Relaxed structures from a DFT study of Y substituting for Hf at the (011) twin boundary in monoclinic HfO2

They can include metastable forms and reference structures, such as a clean host or a free molecule. Learned potentials proposed many of the starting structures, and made any amorphous part.

A periodic cell (Hf107O216Y, charge -1), relaxed in r2SCAN:
324
Lattice="9.3556 -7.3571 0 5.9847 7.3571 0 -0.0218 0.1695 32.8333" pbc="T T T"
O 9.639 -6.736 0.218
O 5.397 0.621 0.219
O 10.51 0.621 0.219
O 5.94 -1.963 1.105
O 11.054 -1.963 1.105
O 6.811 5.394 1.105
O 8.318 -2.902 1.448
O 3.023 0.938 1.424
O 8.136 0.938 1.424
O 13.249 0.938 1.425
O 4.076 4.455 1.449
O 9.189 4.456 1.449
Hf 9.006 -5.01 1.475
Hf 4.764 2.346 1.475
Hf 9.878 2.347 1.475
Hf 4.316 -0.877 1.654
Hf 9.43 -0.877 1.654
Hf 14.543 -0.876 1.654
O 10.742 -4.432 2.305
O 6.499 2.925 2.306
O 11.613 2.925 2.306
O 9.544 -6.74 2.685
O 5.302 0.617 2.685
O 10.416 0.617 2.685
Hf 6.771 -2.793 2.964
Hf 11.884 -2.793 2.963
Hf 7.642 4.564 2.964
O 2.696 -0.869 3.195
O 7.81 -0.869 3.194
O 12.923 -0.868 3.195
O 7.908 -4.654 3.357
Hf 2.056 1.165 3.35
Hf 7.169 1.165 3.35
Hf 12.282 1.165 3.352
O 3.666 2.703 3.357
O 8.78 2.704 3.357
O 4.994 -1.911 3.463
O 10.107 -1.911 3.461
O 5.865 5.448 3.464
O 10.335 -5.427 4.903
O 6.094 1.93 4.904
O 11.208 1.933 4.904
O 7.404 -2.737 4.985
O 12.518 -2.738 4.983
O 8.275 4.619 4.984
Hf 3.891 -1.242 5.061
Hf 9.006 -1.24 5.06
Hf 14.117 -1.241 5.061
O 3.226 0.795 5.143
O 8.34 0.796 5.142
O 13.453 0.796 5.144
Hf 8.547 -4.6 5.42
Hf 4.305 2.755 5.42
Hf 9.418 2.756 5.42
O 4.577 -3.008 6.026
O 9.692 -3.006 6.021
O 5.635 -0.651 5.956
O 10.751 -0.65 5.95
O 5.447 4.349 6.024
O 6.504 6.707 5.958
Hf 1.656 0.921 6.659
Hf 6.771 0.921 6.66
Hf 11.883 0.922 6.662
O 6.978 -4.494 6.904
Hf 11.458 -2.45 6.925
Hf 6.343 -2.449 6.93
O 2.736 2.86 6.904
O 7.848 2.862 6.903
Hf 7.212 4.907 6.929
O 2.796 -0.971 7.021
O 7.911 -0.968 7.022
O 13.023 -0.968 7.026
O 9.252 -5.544 7.21
O 5.008 1.804 7.209
O 10.117 1.802 7.209
O 5.198 -1.805 8.488
O 10.318 -1.804 8.479
O 6.07 5.545 8.49
O 2.302 0.953 8.669
O 7.415 0.961 8.674
O 12.527 0.964 8.673
Hf 8.108 -4.907 8.799
O 7.474 -2.861 8.803
O 12.59 -2.869 8.801
Hf 3.869 2.442 8.8
Hf 8.981 2.451 8.797
O 8.343 4.494 8.799
Hf 3.437 -0.922 9.058
Hf 8.56 -0.922 9.06
Hf 13.667 -0.919 9.064
O 8.821 -6.707 9.733
O 9.872 -4.353 9.689
O 4.584 0.643 9.743
O 9.687 0.655 9.748
O 5.633 3.005 9.683
O 10.748 3.006 9.668
Hf 5.898 -2.757 10.302
Hf 11.034 -2.764 10.296
Hf 6.778 4.604 10.306
O 1.863 -0.804 10.558
O 6.986 -0.799 10.562
O 12.096 -0.794 10.554
O 7.046 -4.628 10.715
Hf 1.202 1.233 10.667
Hf 6.325 1.239 10.664
Hf 11.425 1.24 10.673
O 2.808 2.695 10.704
O 7.92 2.734 10.715
O 4.106 -1.93 10.8
O 9.253 -1.909 10.793
O 4.997 5.44 10.804
O 9.441 -5.483 12.248
O 5.218 1.906 12.241
O 10.336 1.955 12.238
O 6.459 -2.713 12.337
O 11.728 -2.737 12.28
Hf 3.042 -1.169 12.376
Hf 8.163 -1.173 12.367
Hf 13.254 -1.182 12.38
O 7.419 4.648 12.352
O 2.401 0.847 12.495
O 12.6 0.847 12.508
O 7.505 0.882 12.516
Hf 7.657 -4.568 12.755
Hf 3.447 2.777 12.756
Hf 8.553 2.806 12.762
O 4.906 -0.61 13.041
O 9.961 -0.541 13.049
O 5.769 6.713 13.05
O 8.714 -2.945 13.321
O 4.581 4.417 13.425
O 9.688 4.449 13.436
Hf 0.776 0.867 14.065
Hf 5.916 0.877 14.064
Hf 10.994 0.869 14.082
Hf 5.459 -2.352 14.246
O 11.303 -4.586 14.278
O 6.135 -4.467 14.282
Y 10.543 -2.409 14.304
O 2.076 -0.929 14.3
O 7.206 -0.932 14.302
O 12.344 -0.897 14.324
O 7.011 2.911 14.282
Hf 6.297 5.011 14.287
O 8.536 -5.362 14.622
O 4.323 1.968 14.628
O 9.389 2.008 14.602
O 4.827 -0.636 15.513
O 5.714 6.78 15.523
O 9.935 -0.428 15.647
Hf 7.393 -4.608 16.058
O 6.586 -2.694 16.056
Hf 2.949 -1.058 16.117
Hf 8.078 -1.002 16.127
Hf 13.185 -1.046 16.127
Hf 3.155 2.696 16.056
Hf 8.276 2.757 16.052
O 7.487 4.674 16.061
O 11.784 -2.743 16.164
O 1.968 0.925 16.199
O 7.044 0.965 16.161
O 12.214 0.966 16.188
O 4.925 4.468 16.235
O 3.969 -2.93 16.315
O 9.086 -2.857 16.332
O 8.552 -5.405 17.543
O 4.307 1.94 17.549
O 9.39 1.934 17.547
Hf 10.495 -2.55 17.833
Hf 5.375 -2.54 17.799
Hf 6.245 4.814 17.799
O 1.806 -1.049 17.905
O 6.931 -1.029 17.895
O 12.028 -1.028 17.9
O 6.144 -4.5 17.956
O 11.241 -4.537 17.985
Hf 11.025 0.855 18.02
O 7.015 2.855 17.958
Hf 0.817 0.862 18.059
Hf 5.938 0.871 18.06
O 4.441 -0.709 18.297
O 14.656 -0.715 18.283
O 9.568 -0.723 18.36
O 4.662 4.265 19.022
O 8.921 -3.108 19.082
O 9.789 4.263 19.051
Hf 7.692 -4.668 19.395
Hf 3.452 2.695 19.401
Hf 8.571 2.7 19.401
O 2.345 0.79 19.626
O 7.454 0.799 19.625
O 12.562 0.797 19.61
Hf 2.976 -1.257 19.715
Hf 8.088 -1.261 19.725
Hf 13.197 -1.246 19.707
O 6.524 -2.697 19.828
O 11.65 -2.701 19.834
O 7.404 4.654 19.837
O 9.316 -5.848 19.93
O 5.085 1.537 19.928
O 10.201 1.544 19.917
O 5.134 5.75 21.247
O 4.268 -1.601 21.255
O 9.379 -1.604 21.265
O 7.023 -4.669 21.422
O 2.781 2.689 21.424
O 7.896 2.69 21.429
Hf 1.208 1.233 21.498
Hf 6.324 1.237 21.501
Hf 11.432 1.237 21.487
O 1.882 -0.782 21.62
O 6.996 -0.779 21.622
O 12.108 -0.777 21.614
Hf 5.885 -2.738 21.824
Hf 10.998 -2.738 21.828
Hf 6.756 4.62 21.826
O 9.759 -4.29 22.236
O 5.516 3.07 22.237
O 10.63 3.071 22.236
O 8.925 -6.664 22.634
O 4.683 0.696 22.633
O 9.795 0.697 22.628
Hf 3.453 -0.849 23.066
Hf 8.567 -0.848 23.069
Hf 13.677 -0.85 23.062
O 7.455 -2.812 23.293
O 12.569 -2.81 23.292
O 8.327 4.547 23.295
Hf 8.121 -4.839 23.365
Hf 3.88 2.52 23.367
Hf 8.995 2.521 23.366
O 2.321 1.061 23.487
O 7.434 1.061 23.489
O 12.547 1.06 23.486
O 5.089 -1.954 23.656
O 10.203 -1.954 23.659
O 5.959 5.405 23.656
O 9.366 -5.231 24.927
O 5.125 2.126 24.928
O 10.238 2.124 24.928
O 2.784 -0.891 25.099
O 7.897 -0.892 25.101
O 13.011 -0.892 25.097
Hf 6.336 -2.349 25.198
Hf 11.45 -2.349 25.2
Hf 7.207 5.009 25.198
O 6.999 -4.376 25.292
O 2.758 2.982 25.292
O 7.871 2.982 25.293
Hf 1.65 1.024 25.504
Hf 6.765 1.023 25.505
Hf 11.879 1.023 25.502
O 5.535 -0.524 25.948
O 10.649 -0.524 25.949
O 6.406 6.833 25.948
O 4.703 -2.898 26.348
O 5.574 4.459 26.348
O 9.817 -2.898 26.35
Hf 8.575 -4.446 26.744
Hf 4.333 2.911 26.744
Hf 9.447 2.911 26.744
O 3.217 0.953 26.966
O 8.331 0.953 26.966
O 13.444 0.952 26.965
Hf 3.893 -1.063 27.065
Hf 9.006 -1.063 27.066
Hf 14.12 -1.063 27.065
O 7.435 -2.52 27.159
O 12.549 -2.519 27.159
O 8.307 4.838 27.158
O 10.187 -5.587 27.332
O 5.945 1.77 27.333
O 11.059 1.77 27.332
O 5.129 -1.351 28.656
O 10.243 -1.35 28.657
O 6 6.007 28.656
O 7.931 -4.487 28.752
O 3.689 2.871 28.752
O 8.802 2.871 28.752
Hf 2.132 1.428 28.852
Hf 7.246 1.428 28.853
Hf 12.359 1.428 28.852
O 2.757 -0.624 28.96
O 7.871 -0.624 28.961
O 12.984 -0.624 28.961
Hf 6.76 -2.517 29.165
Hf 11.873 -2.517 29.166
Hf 7.631 4.84 29.165
O 5.543 -4.084 29.521
O 10.656 -4.084 29.52
O 6.414 3.273 29.521
O 0.682 0.889 30.299
O 5.796 0.89 30.3
O 10.909 0.89 30.3
Hf 4.282 -0.694 30.517
Hf 9.396 -0.694 30.518
Hf 14.509 -0.693 30.517
O 8.307 -2.673 30.62
O 4.065 4.684 30.62
O 9.178 4.684 30.62
O 3.304 1.208 30.675
O 8.418 1.208 30.675
O 13.531 1.208 30.675
Hf 9.084 -4.639 30.753
Hf 4.842 2.718 30.753
Hf 9.956 2.718 30.753
O 5.913 -1.76 31.032
O 11.026 -1.76 31.032
O 6.784 5.598 31.032
O 10.482 -4.266 32.267
O 6.24 3.091 32.267
O 11.353 3.091 32.268
O 3.146 -0.779 32.409
O 8.26 -0.779 32.409
O 13.373 -0.779 32.409
Hf 2.137 1.222 32.436
Hf 7.25 1.222 32.436
Hf 12.364 1.222 32.436
O 7.859 -4.496 32.5
Hf 7.048 -2.578 32.507
Hf 12.162 -2.578 32.507
O 3.617 2.861 32.5
O 8.731 2.861 32.5
Hf 7.919 4.779 32.507

A periodic cell (Hf107O216Y, charge -1), relaxed in r2SCAN:
324
Lattice="9.3556 -7.3571 0 5.9847 7.3571 0 -0.0218 0.1695 32.8333" pbc="T T T"
O 9.64 -6.733 0.217
O 5.398 0.624 0.217
O 10.512 0.624 0.218
O 5.944 -1.957 1.105
O 11.057 -1.957 1.105
O 6.815 5.4 1.104
O 8.322 -2.896 1.446
O 3.026 0.943 1.423
O 8.139 0.943 1.423
O 13.253 0.943 1.423
O 4.08 4.461 1.446
O 9.193 4.461 1.446
Hf 9.011 -5.005 1.472
Hf 4.769 2.352 1.472
Hf 9.882 2.352 1.473
Hf 4.32 -0.871 1.653
Hf 9.433 -0.871 1.653
Hf 14.547 -0.871 1.653
O 10.746 -4.427 2.302
O 6.503 2.93 2.303
O 11.616 2.931 2.303
O 9.548 -6.734 2.684
O 5.306 0.623 2.683
O 10.419 0.623 2.684
Hf 6.775 -2.787 2.962
Hf 11.889 -2.787 2.962
Hf 7.647 4.57 2.962
O 2.701 -0.864 3.193
O 7.814 -0.863 3.193
O 12.927 -0.863 3.192
Hf 2.06 1.17 3.348
Hf 7.174 1.17 3.349
Hf 12.286 1.171 3.349
O 7.913 -4.647 3.354
O 3.671 2.71 3.355
O 8.784 2.709 3.355
O 4.998 -1.905 3.462
O 10.111 -1.906 3.462
O 5.869 5.452 3.46
O 10.344 -5.416 4.9
O 6.1 1.938 4.902
O 11.214 1.94 4.902
O 7.41 -2.731 4.982
O 12.523 -2.73 4.982
O 8.282 4.625 4.982
Hf 3.897 -1.235 5.059
Hf 9.011 -1.234 5.059
Hf 14.125 -1.233 5.058
O 3.232 0.802 5.14
O 8.346 0.802 5.14
O 13.459 0.804 5.137
Hf 8.553 -4.595 5.416
Hf 4.311 2.763 5.417
Hf 9.424 2.762 5.418
O 10.756 -0.643 5.949
O 6.516 6.711 5.949
O 4.582 -3.001 6.025
O 9.694 -3 6.028
O 5.641 -0.645 5.953
O 5.454 4.356 6.022
Hf 1.663 0.929 6.658
Hf 6.776 0.929 6.658
Hf 11.891 0.93 6.658
O 6.986 -4.487 6.902
Hf 6.35 -2.443 6.925
Hf 11.464 -2.441 6.923
O 2.742 2.868 6.897
O 7.855 2.867 6.901
Hf 7.221 4.912 6.924
O 2.803 -0.962 7.021
O 7.917 -0.96 7.021
O 13.032 -0.957 7.017
O 9.249 -5.555 7.197
O 5.014 1.812 7.205
O 10.126 1.811 7.208
O 5.209 -1.801 8.487
O 10.327 -1.783 8.484
O 6.08 5.555 8.483
O 2.317 0.968 8.668
O 7.421 0.964 8.672
O 12.534 0.97 8.669
Hf 8.125 -4.899 8.794
O 7.481 -2.853 8.796
O 12.595 -2.851 8.782
Hf 3.876 2.461 8.792
Hf 8.987 2.454 8.796
O 8.352 4.499 8.796
Hf 3.446 -0.913 9.059
Hf 8.563 -0.915 9.056
Hf 13.677 -0.911 9.054
O 9.909 -4.335 9.622
O 8.833 -6.7 9.731
O 4.585 0.659 9.745
O 9.697 0.657 9.746
O 5.648 3.007 9.669
O 10.748 3.015 9.678
Hf 5.917 -2.751 10.296
Hf 11.035 -2.742 10.291
Hf 6.785 4.609 10.296
O 1.866 -0.801 10.552
O 6.993 -0.792 10.562
O 12.11 -0.785 10.552
O 7.045 -4.617 10.702
Hf 6.326 1.244 10.662
Hf 11.444 1.246 10.66
Hf 1.22 1.264 10.66
O 7.927 2.732 10.714
O 2.823 2.766 10.702
O 4.131 -1.915 10.795
O 9.237 -1.931 10.796
O 4.984 5.415 10.784
O 9.448 -5.365 12.154
O 5.244 1.926 12.25
O 10.33 1.908 12.239
O 6.56 -2.704 12.347
O 11.668 -2.695 12.335
O 7.431 4.642 12.336
Hf 3.051 -1.151 12.362
Hf 8.172 -1.158 12.369
Hf 13.294 -1.162 12.376
O 2.482 0.881 12.435
O 7.525 0.866 12.512
O 12.632 0.878 12.509
Hf 3.456 2.798 12.749
Hf 7.697 -4.557 12.76
Hf 8.56 2.795 12.754
O 4.92 -0.612 13.029
O 10.035 -0.601 13.013
O 5.765 6.666 13.027
O 8.838 -2.899 13.423
O 4.58 4.42 13.437
O 9.723 4.417 13.374
Y 0.844 0.925 14.132
Hf 5.904 0.876 14.068
Hf 11.013 0.897 14.06
Hf 5.449 -2.353 14.234
Hf 10.588 -2.331 14.227
Hf 6.336 5.018 14.219
O 6.076 -4.444 14.275
O 11.338 -4.368 14.288
O 2.142 -1.008 14.295
O 7.191 -0.935 14.289
O 12.304 -0.923 14.289
O 7.018 2.897 14.264
O 8.414 -5.333 14.593
O 4.281 1.946 14.622
O 9.379 1.965 14.611
O 4.825 -0.641 15.512
O 9.917 -0.619 15.49
O 5.672 6.626 15.587
Hf 7.367 -4.609 16.058
O 6.561 -2.692 16.051
O 11.657 -2.66 16.07
Hf 2.946 -1.054 16.125
Hf 8.053 -1.062 16.11
Hf 13.139 -1.056 16.122
Hf 8.26 2.748 16.057
Hf 3.204 2.794 16.073
O 7.42 4.643 16.062
O 12.145 0.943 16.171
O 7.045 0.95 16.159
O 3.937 -2.936 16.32
O 9.041 -2.913 16.348
O 2.026 0.934 16.258
O 4.746 4.381 16.378
O 8.536 -5.433 17.534
O 9.397 1.928 17.545
O 4.312 1.939 17.566
Hf 5.353 -2.545 17.805
Hf 10.469 -2.544 17.821
Hf 6.211 4.816 17.801
O 1.79 -1.066 17.908
O 6.913 -1.044 17.894
O 12.025 -1.036 17.916
O 6.129 -4.509 17.969
O 11.272 -4.489 17.959
O 7.011 2.849 17.961
Hf 0.826 0.858 18.055
Hf 5.931 0.864 18.057
Hf 11.033 0.867 18.065
O 4.425 -0.719 18.292
O 9.539 -0.712 18.299
O 14.663 -0.714 18.335
O 8.913 -3.101 19.078
O 4.681 4.255 19.098
O 9.786 4.255 19.065
Hf 7.694 -4.668 19.398
Hf 3.457 2.692 19.406
Hf 8.557 2.697 19.402
O 2.337 0.793 19.617
O 7.451 0.795 19.62
O 12.562 0.799 19.629
Hf 2.962 -1.261 19.714
Hf 8.077 -1.257 19.717
Hf 13.196 -1.255 19.729
O 6.521 -2.696 19.83
O 11.637 -2.697 19.841
O 7.398 4.647 19.839
O 9.327 -5.816 19.927
O 5.078 1.513 19.935
O 10.188 1.53 19.931
O 4.262 -1.598 21.254
O 9.376 -1.594 21.256
O 5.136 5.765 21.267
O 7.021 -4.664 21.424
O 2.778 2.686 21.429
O 7.891 2.685 21.429
Hf 1.204 1.238 21.5
Hf 6.318 1.235 21.504
Hf 11.432 1.24 21.503
O 1.878 -0.778 21.617
O 6.992 -0.779 21.619
O 12.106 -0.776 21.625
Hf 5.879 -2.734 21.824
Hf 10.992 -2.735 21.829
Hf 6.75 4.62 21.828
O 9.755 -4.284 22.24
O 5.51 3.07 22.237
O 10.625 3.073 22.237
O 8.922 -6.656 22.637
O 4.681 0.697 22.643
O 9.795 0.699 22.639
Hf 3.448 -0.848 23.066
Hf 8.563 -0.846 23.068
Hf 13.677 -0.845 23.071
O 7.451 -2.806 23.294
O 12.564 -2.808 23.295
O 8.322 4.549 23.293
Hf 8.119 -4.832 23.369
Hf 3.875 2.522 23.37
Hf 8.99 2.523 23.369
O 2.316 1.062 23.489
O 7.431 1.062 23.491
O 12.544 1.067 23.49
O 5.083 -1.953 23.657
O 10.197 -1.951 23.66
O 5.955 5.404 23.662
O 9.365 -5.227 24.93
O 5.124 2.132 24.93
O 10.237 2.131 24.93
O 2.781 -0.89 25.1
O 7.894 -0.889 25.101
O 13.007 -0.888 25.102
Hf 6.333 -2.345 25.198
Hf 11.447 -2.345 25.2
Hf 7.205 5.012 25.201
O 6.998 -4.371 25.294
O 2.755 2.985 25.294
O 7.869 2.985 25.293
Hf 1.648 1.026 25.505
Hf 6.761 1.027 25.506
Hf 11.875 1.027 25.506
O 5.531 -0.52 25.947
O 10.645 -0.52 25.948
O 6.403 6.837 25.949
O 4.702 -2.894 26.351
O 9.815 -2.894 26.352
O 5.574 4.463 26.354
Hf 8.573 -4.442 26.745
Hf 4.332 2.915 26.745
Hf 9.445 2.915 26.745
O 3.215 0.956 26.966
O 8.329 0.957 26.966
O 13.442 0.957 26.967
Hf 3.891 -1.059 27.066
Hf 9.004 -1.059 27.066
Hf 14.118 -1.059 27.067
O 7.434 -2.516 27.159
O 12.547 -2.516 27.159
O 8.305 4.841 27.16
O 10.185 -5.584 27.334
O 5.942 1.772 27.334
O 11.056 1.773 27.334
O 5.129 -1.345 28.656
O 10.242 -1.346 28.657
O 6.001 6.012 28.657
O 7.93 -4.482 28.753
O 3.688 2.875 28.753
O 8.802 2.875 28.753
Hf 2.131 1.432 28.853
Hf 7.245 1.432 28.853
Hf 12.358 1.432 28.853
O 2.757 -0.62 28.961
O 7.87 -0.62 28.961
O 12.984 -0.62 28.961
Hf 6.759 -2.513 29.166
Hf 11.873 -2.513 29.166
Hf 7.631 4.845 29.166
O 5.542 -4.08 29.521
O 10.656 -4.08 29.521
O 6.414 3.277 29.522
O 0.683 0.894 30.301
O 5.796 0.894 30.3
O 10.91 0.894 30.3
Hf 4.283 -0.689 30.517
Hf 9.396 -0.689 30.517
Hf 14.51 -0.689 30.518
O 8.307 -2.669 30.619
O 4.065 4.688 30.62
O 9.179 4.688 30.619
O 3.305 1.212 30.674
O 8.418 1.212 30.674
O 13.532 1.212 30.674
Hf 9.084 -4.635 30.753
Hf 4.842 2.722 30.753
Hf 9.956 2.722 30.753
O 5.913 -1.756 31.032
O 11.026 -1.756 31.032
O 6.784 5.601 31.032
O 10.481 -4.262 32.269
O 6.238 3.095 32.27
O 11.352 3.095 32.269
O 3.147 -0.774 32.408
O 8.261 -0.774 32.408
O 13.374 -0.774 32.408
Hf 2.138 1.226 32.435
Hf 7.252 1.226 32.435
Hf 12.365 1.226 32.435
O 7.859 -4.491 32.499
Hf 7.05 -2.573 32.506
Hf 12.164 -2.573 32.506
O 3.616 2.866 32.499
O 8.73 2.866 32.499
Hf 7.922 4.785 32.506
